First-principles data

Calculations on ordered Al0.75In0.25Sb in P-43m with WC (remark: doubtful: it includes the strain energy of another functional's geometry) yield an energy of mixing from AlSb and InSb in the F-43m structure of 6.934 meV/atom. Calculations on AlInSb2 in P-4m2 with PW91 (remark: doubtful: it includes the strain energy of another functional's geometry) yield an energy of mixing from AlSb and InSb in the F-43m structure of 10.93 meV/atom.